| Compound | Case | Method | Remark | Average bond length between a Ga atom in the sixth atomic layer and its host neighbors [Å] |
|---|---|---|---|---|
| clean Si(001)-2×1, strained by +3.0% in its plane | neutral Ga atom on Si's site, 2.51 nm² cell | r2SCAN+rVV10 | a bare dimer is flat rather than buckled in some state; on this stretched face a flat dimer may be lower; the reference has a trapped carrier, so it depends on that one's depth | 2.41 |